DFT results

BaGe in Cmcm was studied in r²SCAN+rVV10, where its degree of elongation of the equilibrium particle shape equals 1.24, its Wulff shape flatness equals 1.34, its fraction of the Wulff shape covered by the predominant {hkl} family equals 49 %, its area-weighted mean surface energy from the Wulff construction equals 0.528 J m-2 and its formation energy of a 5 nm nanoparticle equals -0.593 eV atom⁻¹.
MnCuGa in P63/mmc was studied in r2SCAN meta-GGA, where its degree of elongation of the equilibrium particle shape equals 1, its Wulff shape flatness equals 1.237, its fraction of the Wulff shape covered by the predominant {hkl} family equals 64 %, its area-weighted mean surface energy from the Wulff construction equals 1.39 J m-2, its formation energy of a 5 nm nanoparticle equals -0.037 eV atom⁻¹ and its particle sphericity from the Wulff construction equals 0.93.
Within r2SCAN meta-GGA, tetragonal Co8Cu in No. 139 is found to have a degree of elongation of the equilibrium particle shape of 1.03, a Wulff shape flatness of 1, a fraction of the Wulff shape covered by the predominant {hkl} family of 47 %, an area-weighted mean surface energy from the Wulff construction of 2.36 J m-2, a formation energy of a 5 nm nanoparticle of 0.256 eV atom⁻¹ and a particle sphericity from the Wulff construction of 0.95.
orthorhombic Sc3PbS in No. 63 was studied in r2SCAN meta-GGA, where its degree of elongation of the equilibrium particle shape equals 1.26, its Wulff shape flatness equals 1.03, its fraction of the Wulff shape covered by the predominant {hkl} family equals 56 %, its area-weighted mean surface energy from the Wulff construction equals 0.95 J m-2, its formation energy of a 5 nm nanoparticle equals -0.978 eV atom⁻¹ and its particle sphericity from the Wulff construction equals 0.90.
Within r2SCAN meta-GGA, tetragonal Ta5Ge3 in No. 140 is found to have a degree of elongation of the equilibrium particle shape of 1.03, a Wulff shape flatness of 1, a fraction of the Wulff shape covered by the predominant {hkl} family of 39 %, an area-weighted mean surface energy from the Wulff construction of 2.074 J m-2, a formation energy of a 5 nm nanoparticle of -0.149 eV atom⁻¹ and a particle sphericity from the Wulff construction of 0.95.
Within r²SCAN+rVV10, CuAu-ordered Ga2SbAs in P-4m2 is found to have a degree of elongation of the equilibrium particle shape of 1, a Wulff shape flatness of 1, a fraction of the Wulff shape covered by the predominant {hkl} family of 59 %, an area-weighted mean surface energy from the Wulff construction of 0.732 J m-2, a formation energy of a 5 nm nanoparticle of -0.139 eV atom⁻¹ and a particle sphericity from the Wulff construction of 0.93.
tetragonal Sc4SbTe3 in No. 139 was studied in r²SCAN+rVV10, where its degree of elongation of the equilibrium particle shape equals 1, its Wulff shape flatness equals 1.089, its fraction of the Wulff shape covered by the predominant {hkl} family equals 60 %, its area-weighted mean surface energy from the Wulff construction equals 0.61 J m-2, its formation energy of a 5 nm nanoparticle equals -1.135 eV atom⁻¹ and its particle sphericity from the Wulff construction equals 0.83.
Within r²SCAN+rVV10, hexagonal YAuSn in No. 186 is found to have a degree of elongation of the equilibrium particle shape of 1, a Wulff shape flatness of 1.18, an area-weighted mean surface energy from the Wulff construction of 1.37 J m-2, a formation energy of a 5 nm nanoparticle of -0.679 eV atom⁻¹ and a particle sphericity from the Wulff construction of 0.96.
Within r2SCAN meta-GGA, tetragonal Ti5Co3 in No. 123 is found to have a degree of elongation of the equilibrium particle shape of 1, a Wulff shape flatness of 1.073, a fraction of the Wulff shape covered by the predominant {hkl} family of 46 %, an area-weighted mean surface energy from the Wulff construction of 2.22 J m-2, a formation energy of a 5 nm nanoparticle of -0.044 eV atom⁻¹ and a particle sphericity from the Wulff construction of 0.94.
Within r2SCAN meta-GGA, hexagonal Eu5Zr3S12 in No. 189 is found to have a degree of elongation of the equilibrium particle shape of 1.47, a Wulff shape flatness of 1, a fraction of the Wulff shape covered by the predominant {hkl} family of 59 %, an area-weighted mean surface energy from the Wulff construction of 0.57 J m-2, a formation energy of a 5 nm nanoparticle of -2.024 eV atom⁻¹ and a particle sphericity from the Wulff construction of 0.92.
Within r2SCAN meta-GGA, monoclinic Y3ThO6 in No. 11 is found to have a degree of elongation of the equilibrium particle shape of 1.08, a Wulff shape flatness of 1.111, a fraction of the Wulff shape covered by the predominant {hkl} family of 33 %, an area-weighted mean surface energy from the Wulff construction of 1.09 J m-2, a formation energy of a 5 nm nanoparticle of -3.595 eV atom⁻¹ and a particle sphericity from the Wulff construction of 0.91.
Within r²SCAN+rVV10, orthorhombic Ge4SbTe5 in No. 71 (remark: with most of the surface rearranged) is found to have a degree of elongation of the equilibrium particle shape of 1.02, a Wulff shape flatness of 1.009, a fraction of the Wulff shape covered by the predominant {hkl} family of 26 %, an area-weighted mean surface energy from the Wulff construction of 0.30 J m-2, a formation energy of a 5 nm nanoparticle of 0.078 eV atom⁻¹ and a particle sphericity from the Wulff construction of 0.95.
Within r2SCAN meta-GGA, tetragonal Th2Ge in No. 140 is found to have a degree of elongation of the equilibrium particle shape of 1, a Wulff shape flatness of 1.07, a fraction of the Wulff shape covered by the predominant {hkl} family of 42 %, an area-weighted mean surface energy from the Wulff construction of 1.35 J m-2, a formation energy of a 5 nm nanoparticle of -0.345 eV atom⁻¹ and a particle sphericity from the Wulff construction of 0.97.
tetragonal Hf4AlSi in No. 97 was studied in r2SCAN meta-GGA, where its degree of elongation of the equilibrium particle shape equals 1, its Wulff shape flatness equals 1.03, its area-weighted mean surface energy from the Wulff construction equals 2.149 J m-2, its formation energy of a 5 nm nanoparticle equals -0.235 eV atom⁻¹ and its particle sphericity from the Wulff construction equals 0.96.
Within r2SCAN meta-GGA, tetragonal Zr2Si in No. 140 is found to have a degree of elongation of the equilibrium particle shape of 1, a Wulff shape flatness of 1.06, an area-weighted mean surface energy from the Wulff construction of 2.101 J m-2, a formation energy of a 5 nm nanoparticle of -0.509 eV atom⁻¹ and a particle sphericity from the Wulff construction of 0.96.
ScCo in Pm-3m was studied in r2SCAN meta-GGA (remark: with most of the surface rearranged), where its degree of elongation of the equilibrium particle shape equals 1, its Wulff shape flatness equals 1, its area-weighted mean surface energy from the Wulff construction equals 1.999 J m-2, its formation energy of a 5 nm nanoparticle equals -0.059 eV atom⁻¹ and its particle sphericity from the Wulff construction equals 0.98.
Within r2SCAN meta-GGA, Sc5Zr5Ga6 in Amm2 is found to have a degree of elongation of the equilibrium particle shape of 1, a Wulff shape flatness of 1.176, an area-weighted mean surface energy from the Wulff construction of 1.66 J m-2, a formation energy of a 5 nm nanoparticle of -0.319 eV atom⁻¹ and a particle sphericity from the Wulff construction of 0.97.
Within r2SCAN meta-GGA, Zr3Al2 in P42/mnm is found to have a degree of elongation of the equilibrium particle shape of 1, a Wulff shape flatness of 1.04, a fraction of the Wulff shape covered by the predominant {hkl} family of 24.3 %, an area-weighted mean surface energy from the Wulff construction of 1.84 J m-2, a formation energy of a 5 nm nanoparticle of -0.155 eV atom⁻¹ and a particle sphericity from the Wulff construction of 0.98.
Within r2SCAN meta-GGA, La2SiO5 in P21/c is found to have a degree of elongation of the equilibrium particle shape of 1.1, a Wulff shape flatness of 1.119, a fraction of the Wulff shape covered by the predominant {hkl} family of 25 %, an area-weighted mean surface energy from the Wulff construction of 0.91 J m-2, a formation energy of a 5 nm nanoparticle of -3.494 eV atom⁻¹ and a particle sphericity from the Wulff construction of 0.91.
Within r²SCAN+rVV10, orthorhombic LiZn3Ga in No. 63 is found to have a degree of elongation of the equilibrium particle shape of 1.1, a Wulff shape flatness of 1.284, a fraction of the Wulff shape covered by the predominant {hkl} family of 30 %, an area-weighted mean surface energy from the Wulff construction of 0.97 J m-2, a formation energy of a 5 nm nanoparticle of 0.000 eV atom⁻¹ and a particle sphericity from the Wulff construction of 0.93.
Within r2SCAN meta-GGA, hexagonal ordered Zr0.25Ti0.75 in No. 194 is found to have a degree of elongation of the equilibrium particle shape of 1.05, a Wulff shape flatness of 1, a fraction of the Wulff shape covered by the predominant {hkl} family of 29.8 %, an area-weighted mean surface energy from the Wulff construction of 2.01 J m-2, a formation energy of a 5 nm nanoparticle of 0.337 eV atom⁻¹ and a particle sphericity from the Wulff construction of 0.97.
Ca3PdGe3 in Cmcm was studied in r²SCAN+rVV10, where its degree of elongation of the equilibrium particle shape equals 1.18, its Wulff shape flatness equals 1, its fraction of the Wulff shape covered by the predominant {hkl} family equals 31 %, its area-weighted mean surface energy from the Wulff construction equals 1.006 J m-2, its formation energy of a 5 nm nanoparticle equals -0.582 eV atom⁻¹ and its particle sphericity from the Wulff construction equals 0.95.
YTh2 in P-6m2 was studied in r2SCAN meta-GGA, where its degree of elongation of the equilibrium particle shape equals 1, its Wulff shape flatness equals 1, its fraction of the Wulff shape covered by the predominant {hkl} family equals 41 %, its area-weighted mean surface energy from the Wulff construction equals 1.11 J m-2, its formation energy of a 5 nm nanoparticle equals 0.311 eV atom⁻¹ and its particle sphericity from the Wulff construction equals 0.94.
Within r²SCAN+rVV10, BaAg2Te2 in Pnma (remark: with most of the surface rearranged) is found to have a degree of elongation of the equilibrium particle shape of 1.1, a Wulff shape flatness of 1.083, a fraction of the Wulff shape covered by the predominant {hkl} family of 40 %, an area-weighted mean surface energy from the Wulff construction of 0.56 J m-2, a formation energy of a 5 nm nanoparticle of -0.784 eV atom⁻¹ and a particle sphericity from the Wulff construction of 0.94.
orthorhombic Y2Pd3Al5 in No. 72 was studied in r2SCAN meta-GGA, where its degree of elongation of the equilibrium particle shape equals 1.02, its Wulff shape flatness equals 1.06, its fraction of the Wulff shape covered by the predominant {hkl} family equals 21 %, its area-weighted mean surface energy from the Wulff construction equals 1.484 J m-2, its formation energy of a 5 nm nanoparticle equals -0.621 eV atom⁻¹ and its particle sphericity from the Wulff construction equals 0.96.
tetragonal Ba8Bi4O3 in No. 139 was studied in r²SCAN+rVV10, where its degree of elongation of the equilibrium particle shape equals 1, its Wulff shape flatness equals 1.58, its fraction of the Wulff shape covered by the predominant {hkl} family equals 42 %, its area-weighted mean surface energy from the Wulff construction equals 0.481 J m-2, its formation energy of a 5 nm nanoparticle equals -1.643 eV atom⁻¹ and its particle sphericity from the Wulff construction equals 0.88.
orthorhombic Y3TaO7 in No. 20 was studied in r2SCAN meta-GGA, where its degree of elongation of the equilibrium particle shape equals 1.23, its Wulff shape flatness equals 1.11, its fraction of the Wulff shape covered by the predominant {hkl} family equals 58 %, its area-weighted mean surface energy from the Wulff construction equals 1.067 J m-2, its formation energy of a 5 nm nanoparticle equals -3.590 eV atom⁻¹ and its particle sphericity from the Wulff construction equals 0.85.
Within r2SCAN meta-GGA, tetragonal ordered Hf0.2Zr0.8N in No. 87 is found to have a degree of elongation of the equilibrium particle shape of 1, a Wulff shape flatness of 1, an area-weighted mean surface energy from the Wulff construction of 1.586 J m-2, a formation energy of a 5 nm nanoparticle of -1.753 eV atom⁻¹ and a particle sphericity from the Wulff construction of 0.81.
Within r²SCAN+rVV10, tetragonal Sc5Si2Te in No. 140 is found to have a degree of elongation of the equilibrium particle shape of 1, a Wulff shape flatness of 1.37, a fraction of the Wulff shape covered by the predominant {hkl} family of 25 %, an area-weighted mean surface energy from the Wulff construction of 1.28 J m-2, a formation energy of a 5 nm nanoparticle of -0.655 eV atom⁻¹ and a particle sphericity from the Wulff construction of 0.95.
LaZrN2 in R-3m was studied in r2SCAN meta-GGA, where its degree of elongation of the equilibrium particle shape equals 1.05, its Wulff shape flatness equals 1, its fraction of the Wulff shape covered by the predominant {hkl} family equals 97 %, its area-weighted mean surface energy from the Wulff construction equals 1.06 J m-2, its formation energy of a 5 nm nanoparticle equals -1.617 eV atom⁻¹ and its particle sphericity from the Wulff construction equals 0.82.
Within r2SCAN meta-GGA, tetragonal tungsten bronze Ba3Nb5O15 is found to have a degree of elongation of the equilibrium particle shape of 1, a Wulff shape flatness of 1.054, an area-weighted mean surface energy from the Wulff construction of 1.06 J m-2, a formation energy of a 5 nm nanoparticle of -3.003 eV atom⁻¹ and a particle sphericity from the Wulff construction of 0.93.
Within r²SCAN+D4, monoclinic HgC4N2H4Br2 in No. 12 is found to have a degree of elongation of the equilibrium particle shape of 1.04, a Wulff shape flatness of 1.463, a fraction of the Wulff shape covered by the predominant {hkl} family of 34 %, an area-weighted mean surface energy from the Wulff construction of 0.17 J m-2, a formation energy of a 5 nm nanoparticle of -0.085 eV atom⁻¹ and a particle sphericity from the Wulff construction of 0.89.